Formula & Symmetry & Theory & Remark & Result \\
\hline
Li2RaTiSe4 & I-42m & MS0 & - & electron effective mass m* 2.73 mₑ \\
Y4SnSbS2 & P2/m & WC & doubtful: it includes the strain energy of another functional's geometry & ΔE$_{f}$ -1.52 eV per atom \\